First-principles data

PBE+D3(BJ) run on CuInF4 (C2/m) (remark: doubtful; without LO-TO splitting) finished: highest phonon wavenumber at q = 0 (without LO–TO splitting) = 420 cm⁻¹
GGA-PBEsol run on KSbO3 (R-3, no. 148) (remark: without LO-TO splitting) finished: highest phonon wavenumber at q = 0 (without LO–TO splitting) = 635 cm⁻¹
PET-OMat-S (machine-learned potential) run on CrFePd2P2 (P-62m, no. 189) (remark: without LO-TO splitting) finished: highest phonon wavenumber at q = 0 (without LO–TO splitting) = 396 cm⁻¹
GGA-PBEsol run on Zn2SSe (P3m1), +1.5% biaxial strain in the (0001) plane (remark: without LO-TO splitting) finished: highest phonon wavenumber at q = 0 (without LO–TO splitting) = 327 cm⁻¹
r²SCAN run on MgY2H8, sheet (remark: without LO-TO splitting) finished: highest phonon wavenumber at q = 0 (without LO–TO splitting) = 1742 cm⁻¹
PET-OMAD-S (machine-learned potential) run on CdZnSSe (P3m1), +2.4% uniaxial strain along [0001] (remark: without LO-TO splitting) finished: highest phonon wavenumber at q = 0 (without LO–TO splitting) = 265 cm⁻¹
PET-OMat-S (machine-learned potential) run on CuGaSTe (Pm) (remark: without LO-TO splitting) finished: highest phonon wavenumber at q = 0 (without LO–TO splitting) = 316 cm⁻¹
r²SCAN run on corundum-type Rh2O3, +0.8% biaxial strain in the (0001) plane (remark: without LO-TO splitting) finished: highest phonon wavenumber at q = 0 (without LO–TO splitting) = 618 cm⁻¹